Calculated properties

Task: estimate the LC-ωPBE-D3(BJ)/SMD//B3LYP-D4 result for the aqueous reaction H2O2 + H16O2Si10 (SMILES O[Si]1(O)[SiH]2[SiH2][SiH]3[SiH2][SiH]([SiH2]2)[SiH2][SiH]1[SiH2]3) → H2O + H16O3Si10 (SMILES O[Si]1(O)O[SiH]2[SiH2][SiH]3[SiH2][SiH]([SiH2]2)[SiH2][SiH]1[SiH2]3) (1 M undissociated species in pure water, implicit solvent only) (remark: checked against only a few measurements).
Answer: reaction Gibbs energy ΔrG at 25 °C -504.3 kJ mol⁻¹

Task: estimate the optB88-vdW//rev-vdW-DF2 result for decomposition of surface-bound cyclo[C(CH(CH₃)₂)CHCHC(CH₃)(O)CHCH] to adsorbed cyclo[C(C(CH₃)₂)CHCHC(CH₃)(O)CHCH] and adsorbed H over Ru(101̄1) (remark: not checked against measurements).
Answer: reaction energy for separately adsorbed reactants and products -0.34 eV

Q: What does HSE06 on r2SCAN geometries give for an O atom (bonded to 3 In; 3.08 Å from the defect) at an O vacancy (charge +2; the missing O was bonded to 3 In; nearest metals In at 2.1 Å, In at 2.2 Å, In at 2.3 Å, In at 3.2 Å and In at 3.3 Å) in amorphous In-Ga-Zn-O (In:Ga:Zn = 3:1:1) (remark: such values missed their lab check; a learned potential made the glass)?
A: The ¹⁷O quadrupolar coupling constant C_Q is 6.42 MHz.

Task: estimate the ωB97M-V/SMD//B3LYP-D4 result for the aqueous oxidation of the Ge-Si bond of Ge(SiH3)2(OH)-SiH3 (a cluster model of SiGe) by H2O2 (3 further explicit waters, etchant at 1 mol/L, multistep oxidation) (remark: this method missed its lab check).
Answer: G(reactant complex) − G(separated reactants) at 25 °C 19.3 kJ mol⁻¹, ΔG‡(TS1) relative to separated reactants (Si–O formation + 2 H transfers, 25 °C) 79.9 kJ mol⁻¹, G_rel of the first intermediate (uncleaved bond) at 25 °C, referenced to the free reactants 51.1 kJ mol⁻¹, ΔG(isolated reactants → transition state 2) for cleavage of the Ge–Si bond at 25 °C 82.3 kJ mol⁻¹, Gibbs free energy of the second intermediate (bond cleaved, nothing in its place) relative to the separated reactants at 25 °C 45.1 kJ mol⁻¹ and Gibbs energy of the third transition state relative to the separated reactants (Ge-O forms, O-O breaks and 2 H transfers, 25 °C) 104.5 kJ/mol

Q: What does ωB97M-V//ωB97X-D3(BJ) give for gaseous BCl3(py) (name: trichloro(pyridine)boron) (remark: not checked against measurements)?
A: The vertical ionization energy is 10.00 eV, the adiabatic ionisation energy is 9.43 eV, the vertical electron affinity is 0.91 eV, the adiabatic EA is 1.37 eV and the anion VDE is 1.61 eV.

Q: What does CCSD(T)//ωB97X-D3(BJ) give for the electron-induced cleavage of a free AlH₂(SiH₃) molecule into neutral AlH₂, the SiH₃⁺ fragment ion and 2 outgoing electrons (remark: not checked against measurements)?
A: The thermochemical reaction threshold ΔE(0 K) is 11.07 eV.

Q: What does TASK give for a •O=Hf2 center near the interface of a-HfO₂ with single-layer WS₂ (1.2 Å from interface 1 on the amorphous HfO₂ side) (remark: one site in one model; shallow levels aren't counted)?
A: The energetically favored charge state across the whole bandgap of monolayer (ML) WS₂ is -1 e.

Q: What does HSE06 on r2SCAN geometries give for an O atom (bonded to 1 In and 2 Ga; 3.02 Å from the defect) at an O vacancy (charge +2; the missing O was bonded to 2 In, 1 Ga and 1 Zn; nearest metals Zn at 2.2 Å, In at 2.5 Å, In at 2.6 Å, Ga at 3.0 Å and Ga at 3.3 Å) in a-InGaZnO₄ at a low density of 5.53 g/cm³ (remark: such values missed their lab check; a learned potential made the glass; includes a lasting rearrangement of the glass)?
A: The ¹⁷O quadrupolar coupling constant C_Q is 5.94 MHz.

Task: estimate the PBEsol result for Au at the Σ5 (210)[001] symmetric tilt grain boundary in fcc Cu (one solute atom per 0.86 nm²) (remark: only its sign in r2SCAN was checked against measurements).
Answer: change in ideal work of separation per segregant atom, Rice-Wang thermodynamic model, segregant remaining at its as-fractured site (negative if embrittling) 0.04 eV

Task: estimate the PBEsol result for wurtzite AlN with La on 16.7% of the cation sites, with the dopants confined to every second basal plane (stress-free, Al40La8N48 cell).
Answer: longitudinal wave velocity along the c axis at constant electric displacement 8.61 km s⁻¹

Q: What does ωB97X-D3(BJ) give for the transition state for gas-phase ligand exchange between GeH₄ and AlCl₃ to give GeH₃Cl and AlHCl₂ (on the singlet potential energy surface)?
A: The forming Al–H bond length is 1.64 Å and the MBO of the forming Al–H bond is 0.55.

Q: What does CCSD(T)//PBE0-D3(BJ) give for the gas-phase reaction CH3I → CH2I + H?
A: The bond dissociation enthalpy (BDE) at 298 K is 421.4 kJ mol⁻¹.

Q: What does ωB97M-V without VV10//ωB97X-D3(BJ) give for gaseous Al(CF3)Cl2 (name: dichloro(trifluoromethyl)aluminium)?
A: The total dipole moment is 1.33 D.

Task: estimate the PBEsol + Landauer transport result for the Σ51 (772)[1-10] symmetric tilt grain boundary in bcc Nb (remark: the same calculation in r2SCAN missed its lab check).
Answer: specific resistance 0.593 fΩ m², R̄ 52.7 % and G/A (Landauer) 0.8895 ×10¹⁵ S/m²

Q: What does r2SCAN ΔSCF on r2SCAN+rVV10 geometries give for a C atom (in C4H10Ga; bonded to 2 H, C and Ga; one of 2 alike) of reacted GaEt3 (split into C4H10Ga (on Al and Ni) and C2H5 (on Al and Ni)) on pristine NiAl (110) facet (adsorption density 1.08 nm⁻²) (remark: not checked against measurements; other products may be lower)?
A: The core-level C 1s binding-energy shift (relative to C bonded to 2 H, C and Ga in gaseous GaEt3, after adding the adsorbate-free surface's work function) is -1.31 eV, the initial-state part of the C 1s shift (relative to C bonded to 2 H, C and Ga in gaseous GaEt3, after adding the adsorbate-free surface's work function) is 0.88 eV and the final-state (screening) part of the C 1s shift (relative to C bonded to 2 H, C and Ga in gaseous GaEt3, after adding the adsorbate-free surface's work function) is -2.19 eV.

Q: What does PBE0-D3(BJ)//ωB97X-D3(BJ) give for gaseous CrF2 (name: chromium difluoride) (remark: not checked against measurements)?
A: The vertical ionization energy is 10.09 eV, the adiabatic ionisation energy is 9.75 eV, the vertical electron affinity is 1.13 eV, the adiabatic EA is 1.65 eV and the anion VDE is 2.02 eV.

Task: estimate the r2SCAN+rVV10 result for perovskite CaTiO3 with 1 Mg for Ti and 1 O vacancy in 8 formula units (lowest arrangement found, stress-free, space group P1) (remark: not checked against measurements).
Answer: Ti-site ECoN 5.7, maximum displacement of titanium atoms from their ideal sites 0.22 Å, average length of the bonds to magnesium 1.986 Å, minimum Mg bond distance d_min 1.940 Å, Mg-site ECoN 5 and maximum displacement of magnesium atoms from their ideal sites 0.07 Å

Task: estimate the r2SCAN result for an In atom (bonded to 6 O; 3.15 Å from the defect) at interstitial H (charge +1; as a hydroxyl; nearest metals In at 2.5 Å, In at 2.7 Å, Zn at 2.7 Å, In at 2.9 Å and In at 3.1 Å) in amorphous In-Ga-Zn-O (In:Ga:Zn = 10:1:1) (remark: such values missed their lab check, which had only other elements; a learned potential made the glass; the sign means little, as η is near 1).
Answer: indium-115 quadrupolar coupling C_Q -188 MHz and electric-field-gradient (EFG) asymmetry η 0.90

Task: estimate the r2SCAN+rVV10 result for RuO₄ at the β-Si₃N₄(0001) surface with F and NH densities of 6.0 and 6.0 per nm² (molecular adsorption, coverage 0.67 nm⁻²) (remark: the gap nearly closes, so it's sensitive to the cell and method).
Answer: shortest N-H···O hydrogen bond length, from surface H to acceptor O 2.26 Å and maximum adsorption-induced Ru–O bond length change 0.010 Å

Q: What does HSE06 give for one C atom replacing Si in the vicinity of the SiO₂/4H-SiC(11̄00) interface (1.1 Å into the 4H-SiC from interface 1, at a site bonded to 3 C + 1 O) (remark: one site in one model)?
A: The net spin moment of the cell at charge +1 is 1 Bohr magnetons, the shortest bond length of the C atom, to O, charge state +1 is 1.31 Å, the IAO atomic charge of C for the defect in charge state +1 is 0.40 e and the largest atomic Hirshfeld spin population, on C, charge state +1 is 0.55 Bohr magnetons.

Task: estimate the rev-vdW-DF2 result for adsorbed Ta(NH)Br₂ on ε-TaN(101̄1) (N termination).
Answer: net Bader charge of the adsorbate -0.58 e, adsorbate-induced work function change, one adsorbate per 1.12 nm² -0.07 eV and largest harmonic frequency of the adsorbed species 3291 cm^-1

Q: What does PBEsol (partly with r2SCAN force constants) + T-matrix and Boltzmann transport give for an Au-for-C substitution (AuC) in 4H-silicon carbide (4H, hexagonal carbon site, +1 charge state, defect density 1e20 cm⁻³, electron-phonon scattering neglected, isotropic average) (remark: the same calculation in r2SCAN missed its lab check on dopants that give free carriers; the defect's scattering is probably a little low; from a small supercell, whose images affect the defect strongly)?
A: The κph at T = 200 K is 95.5 W/(m·K), the κph at T = 400 K is 71.9 W/(m·K) and the κph at T = 600 K is 58.3 W/(m·K).

Q: What does rev-vdW-DF2 give for dissociation of adsorbed SiH₂Cl into SiH₂* and Cl* on Si-terminated TaSi₂(101̄2) (remark: this method missed its lab check)?
A: The ETS − EIS, with the adsorbed reactant as initial state is 0.22 eV.

Q: What does r2SCAN+rVV10 give for a (001)-stacked superlattice of perovskite-structured SrTiO₃ and SrSnO₃ (space group P1, fully relaxed cell, 1/1 cation-plane repeat) (remark: not checked against measurements; its symmetry isn't settled)?
A: The oxygen character of the valence-band-edge states is 0.98, the fractional contribution of titanium to the conduction band edge is 0.92 and the fractional contribution of oxygen to the conduction band edge is 0.06.

Q: What does harmonic transition-state theory on rev-vdW-DF2 give for CH₃CH(CH₃)NCH(a) → CH₃C(CH₃)NCH(a) + H(a) on NiSi(111)-Ni/Si (remark: this method missed its lab check on barriers)?
A: The log10 of the forward rate constant in s⁻¹ at 200 °C is 3.0, the log10 of the forward rate constant in s⁻¹ at 300 °C is 4.7, the log10 of the forward rate constant in s⁻¹ at 400 °C is 5.8 and the log10 of the site-normalized backward rate constant in s⁻¹ at unit coverages, 300 °C is 2.8.

Task: estimate the PBEsol on HSE06 geometries result for the O-O pair (Oᵢ–Oᵢ) in m-zirconium oxide (spin-1/2 center with charge +1 and roughly C1 symmetry).
Answer: summed spin population Σρ(O) 1.01 electrons and summed spin population Σρ(Zr) -0.01 electrons

Q: What does r2SCAN give for a free-standing 4.01 nm thick (110) film of Mo in Im-3m (18 atomic layers, 300 K, current along [1-1-1]) (remark: not checked against measurements)?
A: The ballistic conductance per width G/W at -0.2 eV relative to the Fermi level is 58.6 G₀/nm, the ballistic conductance per width G/W at -0.1 eV relative to the Fermi level is 60.9 G₀/nm, the ballistic conductance per width G/W at +0.1 eV relative to the Fermi level is 66.1 G₀/nm and the ballistic conductance per width G/W at +0.2 eV relative to the Fermi level is 70.7 G₀/nm.

Q: What does r2SCAN + harmonic transition-state theory give for regular Si-Si bonding site near the interface of Si(001) with Si₄O₅N₂ (1.0 Å into the Si from interface 1, total charge +1, reaction: among the atoms of Si-H-Si, a step that breaks Si-H and Si-H and forms Si-Si and O-H) (remark: one path at one site in one model; a more direct path may be much lower; only H's modes are counted; no tunnelling; not checked against measurements)?
A: The forward-rate isotope ratio, H over D, at T = 125 °C is 1.8 and the forward-rate isotope ratio, H over D, at T = 400 °C is 1.6.

Task: estimate the LDA result for CaHfO₃ crystallized in a perovskite lattice (SG Pnma, σij = 0, pseudocubic a ≤ b ≤ c) (remark: this method missed its lab check).
Answer: unit-cell dimension a 3.931 Å, length of lattice vector b 3.942 Å, unit-cell dimension c 3.942 Å and V/f.u. 61.05 Å^3

Q: What does optB88-vdW//rev-vdW-DF2 give for Cu(acac) adsorbed on Al-terminated θ-CuAl2(001) precovered with 10.9 O per nm² (1.83 nm² cell, acac: acetylacetonate) (remark: the same calculation in rev-vdW-DF2 missed its lab check on clean surfaces; the surface itself rearranges; a bond is so stretched that an adsorbate may be little more than its pieces; the layer rearranges into a higher form than its reference, and a lower one may exist; an adsorbed state may be short-lived; the layer has a lower arrangement that the search missed; the clean surface's cell may differ in width)?
A: The adsorption energy difference from the bare surface (positive if weaker) is -0.13 eV.

Q: What does PBE0-D3(BJ)/SMD//B3LYP-D4 give for the rupture of the Si–N linkage upon OH⁻ attack on Si(NH₂)F₂–N(SiH₃)₂ (a molecular model of silicon nitride) in aqueous media (associative pathway, 3 additional explicit waters, etchant concentration 1 mol/L) (remark: this method missed its lab check; the change with temperature is unreliable; ωB97M-V's Si-N barriers are far below those from measured etch rates)?
A: The log10 of the Eyring rate constant per bond (s⁻¹) at 80 °C and 1 M etchant is 3.8.

Q: What does HSE06 on r2SCAN geometries give for Ge (germanium) in Fd3̄m, No. 227 (relaxed [100] tensile loading at a fixed hydrostatic pressure of 4 GPa, with the pressurized crystal as the stress and strain reference) (remark: not checked against measurements; a rough estimate, from a coarse k-mesh)?
A: The theoretical tensile strength (estimated at the strain of the r2SCAN stress peak) is 22.5 GPa.